DFT results

We ran r2SCAN meta-GGA on CsLiPdF6 in P312, #149 and found that its energy above hull is 31 meV/atom, its cohesive energy is 3.59 eV/atom and its density is 3.81 g/cm³.

We ran r2SCAN+rVV10 on K3GaSe3 in C2/m, #12 and found that its electron density of states mass is 0.30 m_e, its effective density of conduction states at 300 K is 4.1e+18 per cm³, its distance to the next conduction band is 0.76 eV, its hole mass is 2.5 m_e, its hole density of states mass is 2.2 m_e and its effective density of valence states at 300 K is 8.5e+19 per cm³.